With r²SCAN, we obtain for the (100) surface of CdSiI$_2$F$_4$ [I-4, No. 82] a specific surface energy of 0.26 J m-2. Calculations on the (13-4) surface of NaNi$_2$AlO$_6$ [Cc, No. 9] (spin polarization neglected) with r2SCAN+U+rVV10 (remark: may be polar) yield a specific surface energy of 1.33 J m-2. With r2SCAN+rVV10, we obtain for the (10-1) surface of LiGdHg$_{10}$Se$_4$S$_8$ [P1, No. 1] a specific surface energy of 0.31 J m-2. With r²SCAN, we obtain for the (110) surface of PaPd6Sn [Fm-3m] a specific surface energy of 1.41 J m-2. With r²SCAN, we obtain for the (10-10) surface of Fe$_6$Ga$_2$B [P-62m, No. 189] a specific surface energy of 1.82 J m-2. With r2SCAN+rVV10, we obtain for the (001) surface of phosphorus trioxide [P2$_1$, No. 4] a specific surface energy of 0.12 J m-2. Calculations on the (0001) surface of Ta$_4$Si$_3$N$_8$ [P6$_3$/mmc, No. 194] with r²SCAN yield a specific surface energy of 1.85 J m-2. Calculations on the (001) surface of ScPd$_2$ [I4/mmm, No. 139] with r²SCAN yield a specific surface energy of 1.39 J m-2. With r²SCAN, we obtain for the (041) surface of ScNi3 [Cmcm] a specific surface energy of 2.10 J m-2. Calculations on the (110) surface of La$_3$CuO$_6$ [P2/m, No. 10] with r2SCAN+U+rVV10 yield a specific surface energy of 0.98 J m-2. Calculations on the (101) surface of Ce$_2$Ta$_2$C$_3$ [C2/m, No. 12] with GGA-PBEsol yield a specific surface energy of 1.77 J m-2. Calculations on the (331) surface of MgTaRuIr [F-43m, No. 216] with r²SCAN yield a specific surface energy of 2.80 J m-2.